Task: estimate the r²SCAN result for the hydrogen interstitial neighboring titanium substituting for silicon in 4H-silicon carbide (on the quasi-cubic site of Si, net spin 0 μB at charge +1 and 1 μB at charge 0) (remark: one charge is never the lowest (negative U); one vibration describes it poorly; the carrier changes its orbital on the way; such barriers missed their lab check, and real ones can be far lower).
Answer: Marcus barrier height for electron trapping at the defect with charge +1 0.02 eV and Marcus hole-capture barrier, q = 0 0.71 eV